orthorhombic CoIn₂TeO₈ (space group Cmmm) by r2SCAN+U → states at the Fermi level per eV per atom of its element (Co 3d) 0.32, states at the Fermi level per eV per atom of its element (In 5s) 0.007, states at the Fermi level per eV per atom of its element (In 5p) 0.014, states at the Fermi level per eV per atom of its element (Te 5s) 0.002, states at the Fermi level per eV per atom of its element (Te 5p) 0.005, states at the Fermi level per eV per atom of its element (O 2p) 0.25
hexagonal MgIrZnSi (space group P6̄m2) by DFT (r2SCAN) → wavelength (dip in reflectance) 470 nm, reflectance (dip in reflectance) 43 %
rhombohedral Co₃Al₄ (space group R3̄m) by DFT (r2SCAN) → shear modulus 81.2 GPa, Young's modulus 205 GPa, Poisson ratio 0.26, density 5.50 g/cm³, hydrostatic bulk modulus 145 GPa, universal anisotropy index 2.2
cubic Pb₂Hg₄O(NO₃)₆ (space group Fd3̄m) by DFT (r2SCAN) → bulk modulus 41 GPa
tetragonal Pd₇Bi₂SbAs₂ (space group I4/mmm) by DFT (r2SCAN) → volume 20 Å³ per atom
cubic PdPtCuGa (space group F4̄3m) by DFT (r2SCAN) → electrons per atom (filled shells, Pd 4d) 9.4, band centre from the Fermi level (filled shells, Pd 4d) -3.46 eV, electrons per atom (filled shells, Pt 5d) 9.1, band centre from the Fermi level (filled shells, Pt 5d) -3.74 eV, electrons per atom (filled shells, Cu 3d) 9.8, band centre from the Fermi level (filled shells, Cu 3d) -2.66 eV
monoclinic La₂SnBi₆ (space group C2/m) by r2SCAN+rVV10 → width of hyperbolic range 0.00 eV, mean interband ε2 from 800 to 2500 nm 50
monoclinic Cu₃MnO₆ (space group P2₁/c) by r2SCAN+U → mean spins with what they induce (Mn) 3 μB
monoclinic Nb₆Mo (space group C2/m) by DFT (r2SCAN) → mean Bader charge (Nb) 0.12 e, mean Bader charge (Mo) -0.69 e
K2Ag4S3 (space group C2/m) by DFT (r2SCAN) → bulk over shear modulus 2.59, longitudinal sound speed 3.43 km/s, transverse sound speed 1.73 km/s, mean sound speed 1.94 km/s, Debye temperature 204 K, minimum lattice thermal conductivity 0.48 W/(m K)
La2Pd6Al (space group P-3m1) by DFT (r2SCAN) → nearest neighbours (Pd–Al) 2.49 Å, nearest neighbours (La–Pd) 2.96 Å
monoclinic Ti₂NiPd (space group Pm) by DFT (r2SCAN) → plasma frequency 3.30 eV, rms Fermi velocity 2.64 ×10⁵ m/s, resistivity times mean free path 13.1 ×10⁻¹⁶ Ω m², lowest plasma frequency 2.77 eV, highest plasma frequency 4.10 eV, resistivity times mean free path along best axis 9.01 ×10⁻¹⁶ Ω m²
monoclinic silicon pyrophosphate (space group P2₁/c) by DFT (r2SCAN) → shear modulus 77.6 GPa, Young's modulus 169 GPa, Poisson ratio 0.09, density 3.08 g/cm³, hydrostatic bulk modulus 68.5 GPa, universal anisotropy index 0.61 [experiment: SiP2O7 (AIII, monoclinic, P21/c): density = 3.046 g/cm³ (single crystal, X-ray density, X-ray diffraction)]
monoclinic Li₄PtGeO₆ (space group C2) by DFT (r2SCAN) → volume 9 Å³ per atom
tetragonal YCu₄In₈ (space group I4/mmm) by DFT (r2SCAN) → plasma frequency 5.06 eV, rms Fermi velocity 7.96 ×10⁵ m/s, resistivity times mean free path 16.0 ×10⁻¹⁶ Ω m², lowest plasma frequency 5.03 eV, highest plasma frequency 5.07 eV, resistivity times mean free path along best axis 15.8 ×10⁻¹⁶ Ω m²
monoclinic C₈H₁₀N₂O₃ (space group Cc) by r2SCAN+rVV10 → electrons per atom (filled shells, N 2p) 3.3, band centre from the valence band top (filled shells, N 2p) -5.31 eV
Y2ScIrGa3Ge2 (space group Amm2) by DFT (r2SCAN) → plasma frequency 2.81 eV, rms Fermi velocity 4.85 ×10⁵ m/s, resistivity times mean free path 31.3 ×10⁻¹⁶ Ω m², lowest plasma frequency 2.58 eV, highest plasma frequency 3.15 eV, resistivity times mean free path along best axis 22.4 ×10⁻¹⁶ Ω m²
YbAuSn (space group Imm2) by DFT (r2SCAN) → elastic constant (C11) 152 GPa, elastic constant (C12) 38.5 GPa, elastic constant (C13) 78.0 GPa, elastic constant (C22) 83.9 GPa, elastic constant (C23) 39.8 GPa, elastic constant (C33) 150 GPa
tetragonal Ti₃PtZn₂ (space group P4mm) by DFT (r2SCAN) → mean Bader charge (Ti) 0.92 e, mean Bader charge (Pt) -1.43 e, mean Bader charge (Zn) -0.67 e
Fe2VCl8 (space group C2/m) by hybrid DFT (HSE06) → calculated least direct gap 1.91 eV
triclinic C₇H₁₆AgN₃O₄ (space group P1̄) by r2SCAN+rVV10 shifted to the HSE06 gap → onset of direct absorption at 1 per μm 5.25 eV, calculated onset above band gap 0.01 eV, onset of direct absorption at 10 per μm 6.51 eV, direct absorption at 589 nm 0.00 per μm, efficiency of an ideal solar cell 0.5 μm thick by direct absorption 0.0 %
hexagonal NbRhGa (space group P6̄2m) by DFT (r2SCAN) → unscreened plasma energy of free electrons 3.38 eV, least unscreened plasma energy over polarisations 2.52 eV, lowest plasmon 14.36 eV, sunlight absorbed by an opaque piece 43 %, daylight through a 10 nm film 14 %, width of hyperbolic range 0.00 eV
hexagonal YMgIn (space group P6̄2m) by DFT (r2SCAN) → interband ε2 (3 eV) 13, interband ε2 (5 eV) 6.3
TlHg2InCl4 (space group P1) by r2SCAN+rVV10 → nearest neighbours (In–Cl) 2.36 Å, nearest neighbours (Hg–Hg) 3.15 Å, nearest neighbours (Tl–Cl) 3.19 Å
hexagonal La₆RhAl₂ (space group P6̄2m) by DFT (r2SCAN) → electrons per atom (filled shells, La 5d) 2.3, band centre from the Fermi level (filled shells, La 5d) -1.29 eV, electrons per atom (filled shells, La 4f) 0.1, band centre from the Fermi level (filled shells, La 4f) -1.14 eV, electrons per atom (filled shells, Rh 4d) 8.3, band centre from the Fermi level (filled shells, Rh 4d) -2.65 eV
tetragonal Ca₃Rh₂Au (space group P4/mmm) by DFT (r2SCAN) → unscreened plasma energy of free electrons 4.62 eV, least unscreened plasma energy over polarisations 4.05 eV, lowest plasmon 10.27 eV, plasmonic quality −ε1/ε2 at 633 nm 0.71, sunlight absorbed by an opaque piece 34 %, daylight through a 10 nm film 37 %
trigonal CsNaCeF₆ (space group P3̄1c) by DFT (r2SCAN) → nearest neighbours (Ce–F) 2.17 Å, nearest neighbours (Na–F) 2.31 Å, nearest neighbours (Cs–F) 3.03 Å
monoclinic Cs₂Li₂P₂S₆ (space group C2/m) by r2SCAN+rVV10 → formation energy -1.1 eV per atom
monoclinic Tl₃Ce₂YS₆ (space group C2/m) by r2SCAN+rVV10 → electron mass (at 4° from [101]) 4.9 m_e, electron mass (at 9° from [10−1]) 9.1 m_e, electron mass (along b) 11 m_e
tetragonal Zr₄IrCu (space group I422) by DFT (r2SCAN) → nearest neighbours (Ir–Cu) 2.67 Å, nearest neighbours (Zr–Cu) 2.81 Å
tetragonal MgZrPd₂Sb₂ (space group I4̄2d) by r2SCAN shifted to the HSE06 gap → refractive index at long wavelengths 4.28, electronic permittivity 18.3, refractive index at 589 nm 4.46, birefringence at long wavelengths 0.001, birefringence at 589 nm 0.174, onset of direct absorption at 1 per μm 0.99 eV
In4AsP3 (space group P-43m) by r2SCAN + spin-orbit coupling → valence split off energy 0.16 eV, valence spin splitting 0.00 meV, conduction spin splitting 0.00 meV